Simulation summary

r²SCAN gives the F-O complex (off-center substitutional F at the Ru site, interstitial O) in AlRu (space group Pm-3m) (CsCl type structure, 108-site supercell, 4.54 Å apart, sharing no host neighbours, F beside 2 Al, O beside 2 Al and 4 Ru) a closest O-Al contact of 1.82 Å. r2SCAN+rVV10 predicts that the anatase polymorph of TiO2 with 4 Mg and 8 Sb incorporated substitutionally at Ti sites for every 12 formula units (lowest arrangement found, stress-free, space group Cm) (remark: not checked against measurements) has an O contribution to the valence band maximum of 0.97, a fraction of O character at the bottom of the conduction band of 0.50 and a fraction of Sb character at the bottom of the conduction band of 0.47. harmonic transition-state theory on optB88-vdW//rev-vdW-DF2 predicts that SiH4* + I* → SiH3* + HI* on Si-terminated tetragonal MoSi2(112) at a precoverage of 5.6 I/nm² (1.24 nm² cell) (remark: the same calculation in rev-vdW-DF2 missed its lab check on clean surfaces' barriers; the surface itself rearranges; the search may have missed a lower arrangement of the layer) has a log10 of the reverse rate constant in s⁻¹ at 300 °C, per site at unit coverages of 4.6. PBEsol on r2SCAN geometries gives In migration by the vacancy mechanism in CoSi2 (space group Fm-3m) (on Si's site, paired with a vacancy of Si, rich limits set by the pure elements or spontaneous vacancies, ignoring other compounds) (remark: the same calculation in r2SCAN missed its lab check; may not be converged with the cell's size; diffusion in real samples may be far faster) a Q with thermal equilibrium vacancies (Co-rich limit) of 2.60 eV and a Q with thermal equilibrium vacancies (Si-rich limit) of 3.47 eV.